Computed values

scheelite-type ZrGeO₄, (001) face, 13.2 Å film | optB88-vdW | valence band maximum below the vacuum level 7.7 eV
ordered Ga₀.₅Al₀.₅As₀.₇₅Sb₀.₂₅ [R3m], (112̄0) face, 10.4 Å film | PBE | valence band maximum below the vacuum level 4.9 eV
TiSiC₂ [P6₃mc], (112̄0) face, 8.0 Å film | PBEsol | valence band maximum below the vacuum level 4.4 eV
chalcopyrite LiInTe2 [I-42d], (110) surface, 11.5 Å film | HSE06@PBE | valence band maximum below the vacuum level 6.1 eV